First-principles data

Compound & Case & Functional & Remark & Initial-state O 1s binding-energy shift (relative to its element's mean in the defect-free film) [eV] & Initial-state O 1s binding-energy shift (relative to the same atom without the defect) [eV] \\
\hline
amorphous In-Ga-Zn oxide (In:Ga:Zn = 5:1:3) & O atom (bonded to 2 In and 2 Zn; 3.77 Å from the defect) at an O vacancy holding one H (charge +1; as H on metal; the missing O was bonded to 1 Ga and 2 Zn; nearest metals Ga at 1.8 Å, Zn at 2.0 Å, Zn at 2.3 Å, Zn at 2.9 Å and Zn at 3.2 Å) & r²SCAN & not checked against measurements; a learned potential made the glass; without the cell's charged background, about 0.2 eV higher per unit of positive charge; with the core hole its sign may differ & -0.10 & 0.10 \\
a-InGaZnO4 at a low density of 5.53 g/cm³ & O atom (neighbours Ga at 1.98 Å (which has 4 O), Zn at 2.01 Å (4 O), In at 2.09 Å (5 O), Zn at 2.22 Å (5 O); 2.31 Å from the defect) at an O vacancy holding one H (charge -1; as H on metal; the missing O was bonded to 2 In and 1 Ga; nearest metals In at 1.4 Å, In at 2.1 Å, Ga at 2.7 Å, Ga at 3.2 Å and Zn at 3.2 Å) & r²SCAN & not checked against measurements; a learned potential made the glass; it may ionize in a larger cell; metals trap two of the electrons, and in HSE06 such forms are almost never as stable as charge +1; without the cell's charged background, about 0.2 eV higher per unit of positive charge; with the core hole its sign may differ & -0.28 & -0.47 \\
amorphous In-Ga-Zn oxide (In:Ga:Zn = 3:1:1) & O atom (bonded to 3 In; to 4 In without the defect; 3.21 Å from the defect) at an O vacancy holding two H (charge +2; as one H on metal and a hydroxyl; the missing O was bonded to 3 In and 1 Ga; nearest metals Ga at 1.7 Å, In at 2.3 Å, In at 2.6 Å, In at 2.9 Å and In at 3.3 Å) & r²SCAN & not checked against measurements; a learned potential made the glass; without the cell's charged background, about 0.2 eV higher per unit of positive charge; with the core hole its sign may differ & -0.28 & -0.26 \\